First-principles data

Crystal  Space group  Functional  States at Fermi level with spin-orbit coupling [per eV per atom]
BaSb₂Sn₃  C2/m, monoclinic  r²SCAN+rVV10  0.37
Ta4Nb5Pd2  P-1  r2SCAN  0.84